Calculated properties

We ran r²SCAN on Sc22Zn17O24 (space group P-3) (no spin) and found that its volume per atom is 14 Å³/atom.
When Al2Ga2AuCu (space group P4mm) is calculated with r²SCAN, the volume per atom is 17 Å³/atom.
We ran r²SCAN on LiFe4N4 (space group P-43m) and found that its volume per atom is 10 Å³/atom.
When Mg3Rh2Sb4 (space group P-3m1) is calculated with r2SCAN+rVV10, the volume per atom is 22 Å³/atom.